With r2SCAN+rVV10, we obtain for one Ti atom on free-standing pristine monolayer 1T-TiS2 (at the transition state for passing through) (remark: the spin state depends on the k-mesh) a local magnetic moment on the Ti atom from Hirshfeld partitioning of 0.68 Bohr magnetons and a net spin magnetization of 1 Bohr magnetons.